Calculated properties

formula & symmetry & functional & highest polar LO phonon frequency [cm⁻¹] \\
\hline
RuIn3 & P4_2/mnm, No. 136 & r2SCAN & 266 \\
CaB3O4(OH)3 & P2_1/c, No. 14 & r2SCAN & 3709 \\
Ag2ZnCoF6 & P2_1/c, No. 14 & r2SCAN+U and HSE06 & 488 \\
ZnMnTeO6 & P-31c, No. 163 & r2SCAN+U and HSE06 & 743 \\
AgRu(SO4)2 & C2/m, No. 12 & r2SCAN and HSE06 & 1282 \\
Ag2ZnIn2S5 & Cm, No. 8 & r2SCAN & 354 \\
thorium diselenide & Pnma, No. 62 & r2SCAN and r2SCAN+rVV10 & 231 \\
Ca3AlSb3 & Pnma, No. 62 & r2SCAN and r2SCAN+rVV10 & 305 \\
Pb3TiO5 & P21 & r2SCAN & 777 \\
TiV2O6 & Cm, No. 8 & r2SCAN+U and HSE06 & 934 \\
orthorhombic SiP2 & Pnma & r2SCAN and r2SCAN+rVV10 & 544 \\
vanadium(III) bromide & P-1, No. 2 & r2SCAN+U+rVV10 and HSE06 & 321 \\
C5H5N2NaO4 & P-1 & r2SCAN and r2SCAN+rVV10 & 3640 \\
α-lead orthovanadate & C2, No. 5 & r2SCAN & 901 \\
silica & C222, No. 21 & r2SCAN & 1277 \\
MgSeO3·2H2O & P21/c & r2SCAN & 3620 \\